Computed values

With r2SCAN+rVV10//rev-vdW-DF2, we obtain for the reaction Rh(acac)(cod)* → Rh(cyclo[CH2CH2CHCHCH2CHCHCH])(acac)* + H* on Rh(211) precovered with 7.9 O per nm² (1.78 nm² cell, acac: acetylacetonate, cod: 1,5-cyclooctadiene) (remark: the same calculation in rev-vdW-DF2 missed its lab check on clean surfaces' barriers; the barrier may be too high, as the path starts above the reactants' lowest state; the surface itself rearranges; any barrier to entering the layer is left out; the slab's lower magnetic state isn't used) an energy of the transition state relative to the gas-phase reactant of -0.90 eV.